Simulation summary

## titanium vanadium nickel silicide (TiV2NiSi2) (space group R-3m, no. 166), (11-20) surface, 3.7-Å-thick slab
DFT (r2SCAN) results
mean NN distance: 2.229 Å
distance between the top and bottom atomic planes of the slab: 3.240 Å
minimum atomic pair distance r_min: 1.856 Å

## lead tin sulfide (Pb5Sn2S7) (space group P-1, no. 2), (010) surface, 13.0-Å-thick slab
DFT (PBEsol) results
mean NN distance: 2.695 Å
distance between the top and bottom atomic planes of the slab: 11.76 Å
minimum atomic pair distance r_min: 2.575 Å